DFT results

PET-OMat-S (machine-learned potential) predicts that triclinic ordered Mg0.3Cd0.5Zn0.2S0.6Se0.4 in P1, #1 has a Hill-averaged shear modulus G_H of 19.24 GPa, an E_Hill of 51.29 GPa, a highest phonon frequency at q = 0 for the cell used in the calculation of 330.0 cm-1, an energy relative to the composition-weighted average of Cd4ZnS3Se2 and Mg4ZnS3Se2 in their Imm2 forms of -1.956 meV atom⁻¹, a ν_H of 0.333 and a longitudinal sound speed in the polycrystalline material of 4.288 km s⁻¹. r2SCAN predicts that a (10-10)-oriented hexagonal AlNZr2 surface in P6_3/mmc, #194 (14.1 Å slab) has a mean density of states in a window of roughly ±0.2 eV centred on E_F of 0.587 states/eV per atom. PBEsol predicts that tetragonal CoNiPd in I4mm, #107 has a volume per atom of 12 Å^3/atom. PBE predicts that vanadium on the Ti site in rhombohedral ordered Zr0.5Ti0.5N in R-3m, #166 (dopant: V, 25%) (remark: doubtful) has a net μ_spin per cell of 1.097 μB. LDA gives a (010)-oriented orthorhombic ordered Ga0.8Al0.2P surface in Imm2, #44 (9.7 Å slab) an EA of 4.6 eV. LDA gives neutral Al on the As site (AlAs) in aluminum arsenide (54-site supercell, μ_Al at the Al-rich limit) (remark: doubtful: it includes the strain energy of another functional's geometry) a formation energy E_f of 2.6 eV. PBE gives a two-dimensional (2D) nanosheet of hafnium diselenide an ionization potential (IP) of 5.6 eV. PET-OMAD-S (machine-learned potential) predicts that a two-dimensional (2D) nanosheet of BiS3Sb3Se2Te has a ΔE_mix vs. isostructural 2D BiSb3Se2Te4 and 2D BiSb3Se2S4 of 5.306 meV atom⁻¹. PBE gives a two-dimensional (2D) nanosheet of 2H-tungsten disulfide (4-layer) a calculated direct band gap of 1.831 eV. In the lab, bulk WS2 (P63/mmc) shows a smallest direct gap of 2.0 eV (300 K, A exciton transition energy, exciton binding not added). PBE gives In on the Au site (InAu) (site 2 of 2) in orthorhombic Ag3Au3Sn2 in Amm2, #38 (1 out of 12) an energy of substitution of 0.2 eV. PBEsol gives Ta on the Nb site (TaNb) in a sheet of NbS2Te2W (dopant: Ta, 25%) a mean density of states in a window of roughly ±0.4 eV centred on E_F of 0.657 states/eV per atom. PBE predicts that epsilon-Au3In (remark: doubtful: it includes the strain energy of another functional's geometry) has a formation energy of -0.1 eV per atom. PBE gives a two-dimensional (2D) nanosheet of Br2Cl4CrTi an ionization potential (IP) of 5.1 eV. RPBE predicts that tetragonal CaMnSi in P4/nmm, #129 has a magnetic moment of 0.7 μ_B/atom. PBE predicts that a neutral As vacancy (next to 3 Mg and 1 Sn) in MgSnAs2 in R3m (28-atom cell) (remark: doubtful: the average over energy may be far from the value at the Fermi level itself, and can even change the other way) has a mean density of states in a window of roughly ±0.4 eV centred on E_F of 0.131 states/eV per atom. LDA predicts that monoclinic Ge2Pt3Zn3 in Pm, #6 has a mean density of states in a window of roughly ±0.4 eV centred on E_F of 0.328 states/eV per atom. LDA predicts that tetragonal Al6Ni5Rh in P4/mmm, #123 has a mean density of states in a window of roughly ±0.4 eV centred on E_F of 0.403 states/eV per atom. LDA predicts that a neutral Al vacancy (site 2 of 3) in GaAl3B2N6 in Cm (36-atom cell) (remark: doubtful: the moment doesn't fit the electron count, so bands are partly filled on this k-mesh) has a net μ_spin per cell of 2.57 μB and a maximum local spin moment of 0.667 μB. RPBE gives the (10-10) surface of Li5Mg in P-62m (18.3 Å film) (remark: doubtful: it includes the strain energy of another functional's geometry) a surface energy σ of 0.6 J/m^2. PBEsol gives a (010)-oriented orthorhombic CHfN2Ti2 surface in Imm2, #44 (4.3 Å slab) a surface energy σ of 1.8 J/m^2. LDA predicts that Sb on the Ge site (SbGe) (site 2 of 3) in monoclinic ordered Ge1.5Si1.5N4 in Pm, #6 (1 out of 6) (remark: doubtful: it includes the strain energy of another functional's geometry) has an energy of substitution of 4.5 eV. SevenNet-l3i5 (machine-learned potential) predicts that ZnSiPAs in R3m has a formation energy of 0.0 eV per atom. HSE06@PBE predicts that a (111)-oriented vacancy-ordered double perovskite cesium hexabromostannate surface (6.2 Å slab) has an EA of 4.2 eV. WC gives a (0001)-oriented hexagonal hafnium carbide surface in P6_3/mmc, #194 (4.6 Å slab) an ionization potential (IP) of 3.9 eV. PBEsol predicts that a neutral vacant Pt site (VPt) in a sheet of platinum diselenide (supercell of 36 atoms) has a height difference Δz between the highest and lowest atoms of 3.607 angstrom, an average outward relaxation of the first-neighbor shell around the defect of -0.108 angstrom and a maximum host-atom displacement Δr_max of 0.622 angstrom. PBE gives a (11-20)-oriented rhombohedral zinc silicon nitride surface in R3m, #160 (9.2 Å slab) an ionization potential (IP) of 5.4 eV. HSE06 predicts that a neutral vacant Ge site (VGe) (site 3 of 3) in a sheet of germanium phosphide (supercell of 36 atoms) has a calculated energy gap between occupied and unoccupied states of 0.617 eV. LAK gives the (001) surface of Al4GeO8 in C2/m (7.6 Å film) an EA of 4.2 eV. PBEsol predicts that the (110) surface of ScHfRu2 in P4/mmm (9.1 Å film) has a calculated bandgap of 0.0 eV. rSCAN predicts that a (100)-oriented orthorhombic GeNiPdSi surface in Pmn2_1, #31 (3.5 Å slab) has a mean density of states in a window of roughly ±0.2 eV centred on E_F of 0.472 states/eV per atom. r2SCAN gives rhombohedral AlCu in R-3m, #166 a mean density of states in a window of roughly ±0.2 eV centred on E_F of 0.313 states/eV per atom. PBEsol gives monoclinic ordered K6CTe0.5Se0.5 in P2/m, #10 (remark: doubtful) a cell parameter along the c axis of 14.28 angstrom.